* CaMnSe₂ (P3̄m1): r2SCAN + SOC manganese orbital moment m_orb for the [0.50 1 0.19] spin direction 0.012 μB, manganese orbital moment m_orb for the [−0.36 −0.72 1] spin direction 0.012 μB
* PbI₂/TiNBr vdW heterojunction: r2SCAN+rVV10 with HSE06 band edges conduction band offset ΔEc (positive if lower in TiNBr) 1.035 eV